DFT results

crystal  space group  system  theory  remark  result
Si(100)-(2×1), with one H on each dimer atom  -  C atom (in CH3O; bonded to 3 H and O) of reacted HCHO (turned into CH3O (with H from the slab, on Si)), coverage 0.85 per nm²  r²SCAN ΔSCF on r²SCAN+rVV10 geometries  not checked against measurements; other products may be lower  chemical shift of the carbon 1s binding energy relative to carbon bound to 2 H and O in HCHO vapour -3.74 eV; initial-state part of the C 1s shift (relative to C bonded to 2 H and O in gaseous HCHO) -1.19 eV; final-state (screening) part of the C 1s shift (relative to C bonded to 2 H and O in gaseous HCHO) -2.55 eV
gas-phase protolysis Al(CH3CH(CH3)O)(CH3)2 + HCOOH → Al(CH3CH(CH3)O)(HCOO)(CH3) + CH4  -  -  PW6B95-D3(BJ)//ωB97X-D3(BJ)  the same calculation in ωB97M-V missed its lab check on activation energies  enthalpy barrier at 298 K with respect to the free reactants on the singlet potential energy surface -65.0 kJ mol⁻¹
bare (111) face of copper  -  reaction MoO2Cl2 → MoO2Cl* + Cl*, 0.88 nm² cell, gas at 10 Pa  transition-state theory on rev-vdW-DF2//r²SCAN+rVV10  this method missed its lab check on sticking probabilities  Arrhenius E_a of the reaction from the adsorbed state at 250 °C 0.12 eV; log k (base 10, k in s⁻¹) for the surface reaction from the adsorbed state at 250 °C 11.0; log10 of the reverse rate constant in s⁻¹ at 250 °C 7.9; base-10 logarithm of the per-site forward rate in s⁻¹ at 250 °C, assuming no reverse reaction 4.2
bixbyite In2O3  Ia-3  interstitial Fe, charge +2, 4 unpaired electrons, no free-carrier scattering  r²SCAN + T-matrix and Boltzmann transport  this method missed its lab check on dopants that give free carriers; the defect's scattering is probably a little low; leaves out scattering by the defect's spin or reorientation; may not be converged in the phonon mesh; rough, as it's largely extrapolated to long waves; rough, as an atom is too loosely held to be harmonic  lattice thermal conductivity at 300 K for a defect concentration of 1 × 10²¹ cm⁻³ 3.55 W m⁻¹ K⁻¹
one Cs adatom on free-standing monolayer 1H-MoS2 with a 21.8° pentagon-heptagon tilt boundary containing Mo-Mo bonds  -  where it lands, in a periodic sheet of 120 atoms  HSE06+rVV10 on r²SCAN+rVV10 geometries  the cell has a second, opposite boundary  top filled electronic level, measured from the vacuum level on the side where the atom sits -5.15 eV; E_LUMO vs. vacuum level on the side with the atom -4.47 eV
gaseous BClBr2  -  name: dibromochloroborane  PBE0-D3(BJ)//ωB97X-D3(BJ)  -  first vertical ionization energy 10.45 eV; adiabatic ionization energy 10.27 eV
isolated neutral K–Mo atom pair  -  lowest electronic state found, relative to the separate atoms  scalar-relativistic PBE0  not checked against measurements  potential energy of interaction with the atoms 0.25 Å apart 8523.5 eV; potential energy of interaction with the atoms 0.3 Å apart 5637.9 eV; potential energy of interaction with the atoms 0.35 Å apart 3919.7 eV; potential energy of interaction with the atoms 0.4 Å apart 2714.7 eV; potential energy of interaction with the atoms 0.45 Å apart 1940.6 eV; potential energy of interaction with the atoms 0.5 Å apart 1432.0 eV
hydrogenated amorphous silicon carbonitride (SiCN:H) with 39% H (modelled as Si36N22C28H54)  -  reaction Si-H + HBr → Si-Br + H2 of one molecule with one Si-H bond, at one 1.49 Å bond picked as typical, with the attacked Si bonded to 2 H and 2 C, and the leaving H to 1 Si  r²SCAN on r²SCAN+rVV10 geometries  the same calculation in r2SCAN+rVV10 missed its lab check on reaction energies; the glass is a bond-switching model  energy of reaction (referenced to the free gas and pristine glass, with the byproduct desorbed to the gas phase, negative when favorable) -0.62 eV
N2O adsorbed on Si0.5Ge0.5(100)-(2×1), with one H on each dimer atom  -  coverage 0.82 per nm², intact  rev-vdW-DF2//r²SCAN+rVV10  not checked against measurements; one random arrangement of the alloy; at best metastable, as a reacted form is lower in r2SCAN+rVV10  adsorption energy (negative if bound) -0.16 eV
dimolybdenum nitride  No. 141  freestanding 0.4-nm-thick (001)-oriented thin film, 6 atomic layers, 300 K, current along the more conductive in-plane <100> axis  PBEsol on rescaled r²SCAN geometries  not checked against measurements  width-normalized ballistic conductance 5.10 G₀/nm; ballistic conductance per unit area 1.00 ×10¹⁵ S/m²; ballistic conductance per area normalized to the bulk value 1.05; conductivity ratio σ/σ_bulk assuming equal, constant relaxation times 1.41
a-Si3N4 surface bearing 4.3 NH2 groups and 4.3 NH groups per nm²  -  reaction [C4H10O3Si]H* + HfCp(NMe2)3 → [C4H10O3Si]Hf(C5H5)(NMe2)2* + HNMe2 (HfCp(NMe2)3 = (cyclopentadienyl)tris(dimethylamido)hafnium) at a full inhibitor layer of butyltrihydroxysilane (bound by Si(nBu)(OH)3 + NH2* → SiC4H11O3* + NH3; 3.4 per nm²), less one molecule per cell,, 1.16 nm² cell, gas at 10 Pa  transition-state theory on rev-vdW-DF2//r²SCAN+rVV10  not checked against measurements; its edge-sharing tetrahedra may be unusually reactive; one patch of a glass that a learned potential made; the reference layer relaxed to a lower form; the slab has a lower form; with estimated vibrations  common logarithm of the net per-site reaction rate in s⁻¹ at 150 °C, competition from other reactions ignored 4.1; common logarithm of the net per-site reaction rate in s⁻¹ at 250 °C, competition from other reactions ignored 4.0; common logarithm of the net per-site reaction rate in s⁻¹ at 350 °C, competition from other reactions ignored 3.5
the gas-phase ion-pair formation e⁻ + AlCl2(NMe2) → AlCl2⁻ + NMe2⁺ + e⁻  -  -  CCSD(T)//ωB97X-D3(BJ)  not checked against measurements; a ground state's spin is unsure; the ion is taken intact, though it has a lower isomer  thermochemical threshold E_th(0 K) 10.67 eV